Calculated properties

Task: estimate the HSE06 on r2SCAN geometries result for a Ga atom (bonded to 4 O at 1.84 to 1.85 Å) (the higher in coupling of 2 such) in amorphous InGaZnO4 (cooled at 270 K/ps) (defect-free, quenched sample 6) (remark: such values missed their lab check; a learned potential made the glass).
Answer: ⁷¹Ga QCC (C_Q) 19.5 MHz